formula & case & functional & remark & Ti 2p3/2 binding energy (referenced to the Fermi level, calibrated to one measured line) [eV] \\
\hline
clean TiN(100) & surface Ti atom (bonded to 5 N, and to O of the adsorbate; 0.2 Å above the adsorbate-free surface's top heavy atom) beside the adsorbed product of the step Ti(OiPr)4 → Ti(OiPr)3* + OiPr*, coverage 0.86 per nm² & RPBE ΔSCF on r²SCAN+rVV10 geometries & its lab check passed, but had no case like this; not fully relaxed in its magnetic state; its calibration, in a metal, may not carry over; the product may have lower forms & 455.20 \\